DFT results

With transition-state theory on RPBE//r²SCAN+rVV10, we obtain for the etch step *Zr + *OH + HF(g) + H2O(g) → *Zr-F + H2O(g) + H2O(g) (HF turning OH into H2O, with H2O as the proton's relay) on monoclinic ZrO2(001) surface bearing 7.5 bridging OH groups per nm² (1.07 nm² supercell) (remark: not checked against measurements; the barrier may be largely the molecule's release from another site) a log10 of the rate constant in s⁻¹ for reaction from the adsorbed state at 25 °C of 6.5, a log10 of the rate constant in s⁻¹ for reaction from the adsorbed state at 250 °C of 9.4 and a log10 of the rate constant in s⁻¹ for reaction from the adsorbed state at 600 °C of 10.9. With HSE06-D3(BJ)//r²SCAN+rVV10, we obtain for the reaction O-H* + MoF6 → O-MoF5* + HF (first ligand exchange) on α-Al2O3(0001), hydroxylated, 15.3 bridging OH groups/nm² (surface cell area 1.37 nm²) (remark: r2SCAN+rVV10 missed its lab check on barriers) an energy barrier from a local minimum to a saddle point, largest along the path of 0.19 eV and a reverse reaction barrier, largest minimum-to-saddle-point rise of 1.10 eV. Calculations on the point defect Ir_Nb in B-Nb2O5 with r²SCAN with HSE06 band edges (remark: spin-orbit coupling matters here, and is left out; less sure for a partly filled d or f shell; a charge may not be stable; the host's gap is unsure) yield a charge-state transition level (−/2−) referenced to the VBM of 2.57 eV and a charge-state transition level (−/2−) under the CBM of 1.49 eV. Calculations on a W atom (bonded to 2 O and 2 Cl, and to O of the surface) of intact adsorbed WO2Cl2 on SiO2(101) (α-cristobalite, single SiOH: 4.9 nm⁻²) (at a coverage of 0.61/nm²) with PBEsol ΔSCF on r²SCAN+rVV10 geometries (remark: its lab check passed, but had no case like this; its calibration, in a metal, may not carry over; less sure for a transition metal in a compound) yield a W 4f7/2 binding energy (referenced to the vacuum level of the adsorbate-free surface, calibrated to one measured line) of 41.20 eV. Calculations on the (As_N–Mn_Ga) defect complex in hexagonal GaN (charge +2, spin 1, about C3v symmetry, nucleus: Ga with 4 N at 1.93 to 2.03 Å, 3.26 Å from the atom with the most spin, mean of 6 alike) with PBEsol on HSE06 geometries yield a nuclear quadrupole coupling constant (NQCC) of gallium-69 of 25.3 MHz and a local spin population from Voronoi analysis of 0.006 electrons. Calculations on a Ge dangling bond back-bonded to three Ge atoms near the SiO2/Ge(001) interface (1.1 Å into the Ge from interface 2, total charge +1, reaction: Ge-H + H on an anion → bare Ge + H2) with r²SCAN (remark: one path at one site in one model; the reactants have a lower arrangement; not checked against measurements) yield an initial-state energy relative to the isolated neutral dangling bond, gas-phase H2 and a hole at the Ge valence-band maximum of 0.13 eV. With harmonic transition-state theory on optB88-vdW//rev-vdW-DF2, we obtain for the reaction Mo(CH2CHCH2)Cp(CO)2* → Mo(cyclo[CCHCHCHCH])(CH2CHCH2)(CO)2* + H* on Mo(110) precovered with 11.4 O per nm² (1.75 nm² surface supercell) (remark: the same calculation in rev-vdW-DF2 missed its lab check on clean surfaces' barriers; the layer rearranges into a higher form than its reference, and a lower one may exist; the layer has a lower arrangement that the search missed; may be too fast, as any rise to the separated fragments isn't counted) a log10 k_fwd (s⁻¹) at 200 °C of -5.6, a log10 k_fwd (s⁻¹) at 300 °C of -2.4 and a log10 k_fwd (s⁻¹) at 400 °C of -0.1. With PBEsol on HSE06 geometries, we obtain for the (C_N–S_N) defect complex in BN [F-43m] (charge +1, spin 1/2, about Cs symmetry, nucleus: N with 4 B at 1.53 to 1.59 Å, 2.57 Å from the atom with the most spin, mean of 2 alike) an isotropic ¹⁴N hfcc of 2.22 MHz, a ¹⁴N dipolar HFCC A_dip (A∥ = A_iso + 2A_dip) of 1.59 MHz and a local spin population from Voronoi analysis of 0.025 electrons. Calculations on an ordered monolayer of the carboxylic acid C19H38O2 (R-COOH → RCOO* + H*, R = octadecyl, H* on a surface anion) on bare hexagonal La2O3(0001) (3.74 molecules per nm², 2 per cell) with rev-vdW-DF2 (remark: this kind of calculation missed its lab check; such tilts were far too large; includes a rearrangement of the surface) yield a mean chain tilt from the substrate normal of 51 °. With r²SCAN, we obtain for an extra Ir atom in amorphous Ga2O3 (Fermi level at mid-gap) (remark: not checked against measurements; a learned potential made the glass) a thermodynamically stable charge state of 3 e. With r²SCAN with HSE06 band edges, we obtain for the point defect Pd_Al in scandium aluminum nitride ScAl7N8 [Cm] (ordered alloy, Wyckoff position 2a, coordinated by 4 N at an average distance of 1.91 Å) (remark: less sure for a partly filled d or f shell; the host's gap may be too narrow) a charge-state transition level (−/2−) referenced to the VBM of 3.40 eV and a charge-state transition level (−/2−) under the CBM of 1.95 eV. With r²SCAN with semicore states, we obtain for an In atom (bonded to 5 O at 2.05 to 2.20 Å) in amorphous indium-zinc oxide (5:1 In:Zn) (pristine, quenched model 5) (remark: such values missed their lab check, which had only other elements; a learned potential made the glass) a ¹¹⁵In C_Q of 370 MHz. With r²SCAN+rVV10 on rescaled rev-vdW-DF2 geometries, we obtain for Sb substituting for one Si atom in the first atomic plane of the Si-terminated (10-11) surface of MoSi2 in its hexagonal form (remark: the same calculation in rev-vdW-DF2 missed its lab check on pure metals) a substitutional incorporation energy (Sb source: gaseous SbH3 minus 3/2 H2, Si sink: crystalline Si) of -2.14 eV and a seg. energy (ref. like site at depth 4.5 Å, negative favors this site) of -2.97 eV. With r²SCAN+rVV10, we obtain for a free-standing (-111) slab of monoclinic (P21/c) HfO2 with 6 cation layers (adsorbate-free, 2 Sc substituted for Hf and 1 O removed per 44 Å² cell, Sc one cation layer below the outermost) (remark: not checked against measurements; includes a move of the O vacancy to the surface) an avg. effective CN of Sc of 6.45, a nearest oxygen vacancy–scandium distance of 4.68 angstrom and a mean change of the bond vectors well away from the dopants of 0.05 angstrom. With B3LYP-D4/C-PCM with no outer waters, we obtain for the dication [Zr(C2H3O2)2(H2O)4]²⁺ in water (dodecahedral, singlet, ligand bound by 4 carboxyl O; ligand, in any protonation state: acetate) a highest ν_harm of 3811 cm^-1. Calculations on the reaction Ru(dmbd)(CO)3* → Ru(dmbd)(CO)2* + CO* on Al/Ru-terminated RuAl(110) (dmbd: 2,3-dimethylbutadiene) with optB88-vdW//rev-vdW-DF2 (remark: this method puts whole depositions too far uphill) yield a reaction energy at infinite separation of the adsorbed species of -1.31 eV. Calculations on an O atom (bonded to 1 In, 1 Ga and 1 Zn; 2.74 Å from the defect) at two interstitial H from a split H2 (charge 0; as one H on metal and a hydroxyl; the metals nearest to either H are Zn at 1.7 Å, In at 2.1 Å, Zn at 2.5 Å, Zn at 2.5 Å and In at 2.7 Å) in amorphous InGaZnO4 generated with a cooling rate of 270 K/ps with HSE06 on r²SCAN geometries (remark: such values missed their lab check; a learned potential made the glass) yield a ¹⁷O QCC (C_Q) of 6.06 MHz. With r²SCAN+rVV10//rev-vdW-DF2, we obtain for solid Dy(thd)3(bipy) (molecular crystal, space group P-1, 2 formula units per primitive cell) (remark: the same calculation in rev-vdW-DF2 missed its lab check on differences between like compounds) a static-lattice sublimation energy of 215.4 kJ mol⁻¹ and a solid-to-gas enthalpy change at 298 K of 211.1 kJ mol⁻¹. With PBE0-D3(BJ)/SMD//B3LYP-D4 with no outer waters and a literature proton hydration energy, we obtain for the aqueous equilibrium [WO2(C3H3O4)2(H2O)] ⇌ [WO2(C3H3O4)2(OH)]⁻ + H⁺ (ligand, in any protonation state: malonate) (remark: the same calculation in ωB97M-V/SMD missed its lab check; the method's mean absolute error on like measurements is 4.1 log units) a −log₁₀ K_a (T = 25 °C) of -5.3. With HSE06 ΔSCF on r²SCAN+rVV10 geometries, we obtain for a Ti atom (bonded to 4 F, and to 2 O of the surface) of intact adsorbed TiF4 on amorphous HfO2 surface with OH at an areal density of 6.7 nm⁻² (at a coverage of 0.84/nm²) (remark: not checked against measurements; one small patch, and a learned potential made the glass; partly dissociated, with a bond stretched by over 18%; a bond of the surface opens; less sure, as electrons probably drifted into a level that the hole pulls down; less sure for a transition metal in a compound) a Ti 2p3/2 BE shift from Ti with 4 bonded F neighbors in TiF4 vapor of -3.41 eV. Calculations on Al(CH3)2Cl_ad → Al(CH3)Cl_ad + CH3_ad on Cl-precovered Al3Ta(110) (Al-term., 8.6 Cl_ad/nm²) (1.4 nm² surface supercell) with RPBE//rev-vdW-DF2 (remark: the surface itself rearranges; an adsorbed state may be short-lived; the layer has a lower arrangement that the search missed; may include a further rebuilding of the surface; no saddle, and the path may rise further; the reactant is unbound in this method, so this means little) yield a forward barrier on the proposed reaction coordinate, measured from the adsorbed reactant of 0.11 eV. With DD-r²SCAN, we obtain for the (Sb_Si–C_i) defect complex in Si-I (μ_tot(q = 0) = 1 μB, μ_tot(q = -1) = 0 μB) (remark: such barriers missed their lab check, and real ones can be far lower) a classical barrier for electron capture at charge state 0 (configuration-coordinate diagram) of 0.01 eV, a non-radiative electron-capture barrier by Marcus theory, starting from charge state 0 of 0.01 eV and a Marcus barrier height for hole trapping at the defect with charge -1 of 1.11 eV. With rev-vdW-DF2, we obtain for the reaction Si2H6* → 2 SiH3* on Ru(10-15) precovered with 8.9 O per nm² (1.35 nm² cell) (remark: not checked against measurements; it may split as it lands; the layer rearranges into a higher form than its reference, and a lower one may exist; the search may have missed a lower arrangement of the layer) a reaction energy at infinite separation of the adsorbed species of -2.69 eV. Calculations on O-deficient orthorhombic Pca2_1 ZrO2 with uncompensated vacancies on 3.12% of the O sites (clamping: polar-phase (111) plane at 0% biaxial strain, orientation: lowest in energy for this phase, cell: Zr32O62) with HSE06 on r²SCAN+rVV10 geometries (remark: not checked against measurements) yield a calculated bandgap energy (counting any defect levels) of 2.22 eV.